Simulation summary

Compound & Symmetry & Case & Theory & Remark & Result \\
\hline
Y4Pd4AlBi & P4/m & - & PBE & - & density of electronic states g(E) within roughly 0.2 eV on either side of the Fermi level 0.569 states/eV per atom \\
ZnScGe & P$\bar{6}$2m, no. 189 & - & vdW-DF-C09 & - & density of electronic states g(E) within roughly 0.2 eV on either side of the Fermi level 0.790 states/eV per atom; G$_{H}$ 39.52 GPa; Young's modulus E in the Hill approximation 103.6 GPa; C11 132.4 GPa; C12 71.97 GPa; C13 67.43 GPa \\
Co$_{2}$YLaO$_{6}$ & P$\bar{3}$m1, no. 164 & - & r2SCAN & not the ground state & density of electronic states g(E) within roughly 0.2 eV on either side of the Fermi level 0.173 states/eV per atom; near-E$_{F}$ spin polarization -32.62 %; maximum site-projected spin moment 1.754 μB \\
fluorite IrO2 & Fm-3m & - & LDA & - & density of electronic states g(E) within roughly 0.2 eV on either side of the Fermi level 0.468 states/eV per atom; Fermi velocity averaged over the Fermi surface 4.607 10⁵ m/s \\
Co2Ni2VGe & P3m1 & at 5 GPa & PBE & - & density of electronic states g(E) within roughly 0.2 eV on either side of the Fermi level 0.974 states/eV per atom \\
Pb4SnSeTe4 & P4mm & - & LDA & doubtful & density of electronic states g(E) within roughly 0.2 eV on either side of the Fermi level 0.480 states/eV per atom \\
CeMg2Si2-type Pd$_{2}$BaAs$_{2}$ & - & - & PBEsol & - & density of electronic states g(E) within roughly 0.2 eV on either side of the Fermi level 0.429 states/eV per atom \\
VNbP$_{2}$ & Imm2, no. 44 & biaxially strained by -4.5% in the (001) plane & revTPSS & - & density of electronic states g(E) within roughly 0.2 eV on either side of the Fermi level 0.286 states/eV per atom; Fermi velocity averaged over the Fermi surface 2.892 10⁵ m/s \\